DFT results

r2SCAN+rVV10 run on a-As2Se3, reaction As-As + H2 → As-H + H-As of one molecule with one As-As bond, typical-bond average, N = 2 (remark: this method missed its lab check on reaction energies; a learned potential made the glass; many such bonds gave no path) finished: ΔEr with respect to the isolated gas molecule and the empty glass host (exothermic if < 0) = 0.51 eV
RPBE//rev-vdW-DF2 run on surface reaction NiCl2* + Al* ⟶ AlCl* + NiCl* on the Ni(111) slab (remark: this method puts whole depositions too far uphill) finished: ΔEr (each adsorbed species calculated separately) = -0.89 eV
r2SCAN+rVV10//rev-vdW-DF2 run on Langmuir–Hinshelwood step Si3H8* + I* → SiH3SiH2SiH2* + HI* on I-precovered (5.9 I per nm²), Si-terminated Mo3Si(110), 1.35 nm² of surface per periodic cell (remark: not checked against measurements; it may split as it lands) finished: ΔEr (each adsorbed species calculated separately) = 0.44 eV
r2SCAN+rVV10 run on P-doped silica glass (PSG, atomic P/Si = 1/8, Si32P4O74 supercell), reaction P-O + H2S → P-SH + H-O of one molecule with one P-O bond, typical-bond average, N = 3 (remark: this method missed its lab check on reaction energies; the glass is a bond-switching model) finished: ΔEr with respect to the isolated gas molecule and the empty glass host (exothermic if < 0) = 0.91 eV
rev-vdW-DF2 on r2SCAN+rVV10 geometries run on hydrogenated amorphous silicon carbonitride (SiCN:H) with 21% H (modelled as Si46N32C26H28), reaction Si-H + HCl → Si-Cl + H2 of one molecule with one Si-H bond, at one 1.5 Å bond picked as typical, with the attacked Si bonded to H at 1.50, C at 1.82, C at 1.84 and C at 1.88 Å, and the leaving H to 1 Si (remark: the same calculation in r2SCAN+rVV10 missed its lab check on reaction energies; the glass is a bond-switching model; this glass's gap and easiest reactions may be those of defects) finished: final-state energy relative to the free reactant molecule and pristine glass (by-product in the gas phase, negative if exoergic) = -0.73 eV
RPBE//rev-vdW-DF2 run on dissociation of adsorbed CH3F into adsorbed CH3 and F on the Al/Ru-terminated RuAl(110) surface (remark: not checked against measurements) finished: ΔEr (each adsorbed species calculated separately) = -1.03 eV
RPBE//rev-vdW-DF2 run on H2O* → OH* + H* on Mo(321) already carrying 2.7 × 10¹⁴ CH2CHCH2/cm², 1.11 nm² of surface per periodic cell (remark: not checked against measurements; the layer rearranges into a higher form than its reference, and a lower one may exist) finished: ΔEr (each adsorbed species calculated separately) = -1.46 eV
HSE06-D3(BJ)//r2SCAN+rVV10 run on Si(100)(2×1) with two H atoms per dimer (one on each Si), etch step (*Si)SiBr3 + Br2(g) → *SiBr + SiBr4(g) (Br2 breaking the last Si-Si back bond; once the site has reacted with 2 HBr), computational cell spanning 1.18 nm² in the surface plane (remark: not checked against measurements; may include the relief of strain in an etched pit) finished: energy of reaction for infinitely separated reactants and products = -2.17 eV
RPBE//rev-vdW-DF2 run on the reaction SiHN(CH3)2* → SiN(CH3)2* + H* on Ni/Si-terminated NiSi(010) (axes b < a < c) (remark: not checked against measurements) finished: ΔEr (each adsorbed species calculated separately) = 0.03 eV
RPBE//rev-vdW-DF2 run on elementary step SiCl3OC(CH3)(CHC(CH3)(O))* → acac* + SiCl3* over the Co/Si-terminated CoSi2(110) slab, acac: acetylacetonate (remark: not checked against measurements; a lower, chelated state may have been missed) finished: ΔEr (each adsorbed species calculated separately) = -0.63 eV
optB88-vdW//rev-vdW-DF2 run on CH2NH(ads) → CH2(ads) + NH(ads) on η2-phase CuAl(001), Al/Cu-terminated, Miller indices referred to axes b < c < a (remark: not checked against measurements) finished: ΔEr (each adsorbed species calculated separately) = -0.02 eV
optB88-vdW//rev-vdW-DF2 run on reaction SiH2I2* → SiH2I* + I* on Si-terminated IrSi(011) (axes b < a < c) precovered with 8.3 I per nm², 1.57 nm² of surface per periodic cell (remark: not checked against measurements; the layer rearranges into a higher form than its reference, and a lower one may exist; an adsorbed state may be short-lived) finished: ΔEr (each adsorbed species calculated separately) = 1.56 eV
r2SCAN+rVV10 run on Ge(100)(2×1) with two H atoms per dimer (one on each Ge), etch step (*Ge)GeF3 → *GeF + GeF2(g) (GeF2 leaving; once the site has reacted with 2 HF), computational cell spanning 1.28 nm² in the surface plane (remark: this method missed its lab check on desorption; may include the relief of strain in an etched pit) finished: ΔE_rxn (to separated products) = 1.23 eV
rev-vdW-DF2 run on the reaction Ni(acac)2* → Ni(CH3C(O)CHC(CH2)O)(acac)* + H* on Al-terminated NiAl(100), acac: acetylacetonate (remark: this method puts whole depositions too far uphill) finished: ΔEr (each adsorbed species calculated separately) = -0.50 eV
r2SCAN+rVV10//rev-vdW-DF2 run on reaction Ta((CH3)3CN)(N(CH3)2)3(NH3)* → Ta((CH3)3CN)(N(CH3)2)2(NH3)* + N(CH3)2* on N-terminated ε-TaN(10-11) (remark: this method puts whole depositions too far uphill; a pose with a barely broken bond is lower) finished: ΔEr (each adsorbed species calculated separately) = -2.33 eV
RPBE//rev-vdW-DF2 run on cyclo[CH2CH2CH2CHCH]* → cyclo[CH2CH2CHCHCH]* + H* on the Al-terminated (10-11) surface of Ni2Al3 (remark: not checked against measurements) finished: ΔEr (each adsorbed species calculated separately) = 0.11 eV